Simulation summary

- (100) LiAgMoO4 surface in I-4, 12.6-Å-thick slab: HSE06 calculated band gap 4.38 eV